DFT results

NH2NH adsorbed on a (0001) ruthenium surface already carrying 1.9 acetylacetonate groups per square nanometer, 1.59 nm² cell, acac: acetylacetonate | r²SCAN+rVV10//rev-vdW-DF2 (remark: the same calculation in rev-vdW-DF2 missed its lab check on clean surfaces) | reaction energy of formation from gaseous NH3 and gaseous H2: 0.29 eV
SiH2N(CH3)2 adsorbed on Mo(111) | rev-vdW-DF2 (remark: this method missed its lab check) | formation energy w.r.t. CH4(g) + NH3(g) + SiH4(g) + H2(g): -1.67 eV
F_O in low-density a-InGaZnO4 (4.75 g/cm³), at an O site originally bonded to Ga at 1.82 Å, In at 2.06 Å, In at 2.11 Å, Fermi level at the conduction band minimum, against ½F2 and ½O2 | HISS (remark: a learned potential made the glass; not checked against measurements; one site in one model) | charged-state formation energy (q = +1): -0.25 eV